First-principles data

Formula  Symmetry  Case  Theory  Remark  Result
RuAl  Pm-3m  freestanding 2.95 nm thick membrane with (110) surface orientation, made, slab of 14 atomic layers, ordered O adlayer (7.9 atoms/nm²) on the top surface  RPBE on rescaled r2SCAN geometries  functionals differ widely on its moments  largest atomic moment, m_max 0.00 Bohr magnetons
tetragonal (P42/nmc) Hf0.5Zr0.5O2 with Zn on 3.12% of the cation sites and compensating vacancies on 1.56% of the O sites  -  clamped to the polar phase's (001) plane at 0% biaxial strain, in its own lowest orientation, one quasi-random Zr16Hf15ZnO63 cell  r2SCAN+rVV10  this method missed its lab check  mean static relative permittivity at constant strain 55.7; zero-frequency out-of-plane permittivity, strain-clamped, with in-plane fourfold axis 75.6; lowest principal low-frequency permittivity at constant strain, electronic plus ionic 18.8; intermediate principal component of the static permittivity tensor (clamped) 68.0; highest principal static k value at fixed strain 80.3
Ti on Hf's site in a stack of amorphous HfO2 between TiN(001) electrodes  -  N = 8.6×10¹³ cm⁻², 2.1 Å from the electrode's outermost plane at interface 1, site with 1 N and 5 O bonds  HSE06  one site in one model  number of electrons the electrode gains from the defect, from Bader analysis -0.45; Bader charge of the Ti atom 2.04 e
single tungsten adatom on Ru(0001) whose surface layer is a quarter In  -  -  PBEsol  the same calculation in r2SCAN+rVV10 missed its lab check on metal adatoms; the added element's arrangement is assumed  energy change on adsorbing an isolated atom on the surface (negative if bound) -7.518 eV